Computed values

crystal & symmetry & functional & result & measured \\
\hline
VYbO$_{3}$ & Pnma & DFT (r2SCAN) & total magnetic moment per atom 0.20 μ_B/atom & - \\
FeSmSi(001) & P4/nmm & DFT (r2SCAN) & E$_{ad}$ of F using r²SCAN -2.585 eV & - \\
RbLuZnS3 & Cmcm & r²SCAN+rVV10 & total magnetic moment per atom 0.00 μ_B/atom & - \\
Ni$_{3}$N & P6$_{3}$22 & revTPSS & density 8.29 g/cm³; total density of states (TDOS) at E$_{F}$ 0.55 per eV per atom & Ni3N (hexagonal, P6322): density 7.66 g/cm³ \\
strontianite (SrCO$_{3}$) & Pnma & r²SCAN+U ΔSCF, scaled to measurement & estimated E$_{abs}$ (Ce³⁺, lowest 4f→5d) 3.70 eV & - \\
Be$_{15}$TiSi$_{16}$As$_{32}$ & I-4 & DFT (r2SCAN) & cell volume per atom 19.2 A^3/atom & - \\
TlTi$_{2}$C MAX phase & - & DFT (PBEsol) & cell volume per atom 14.9 A^3/atom & - \\
(1 1 1) Au1 Ca1 La1 Si3 surface & No. 69 & DFT (r2SCAN) & workfunction 3.50 eV & - \\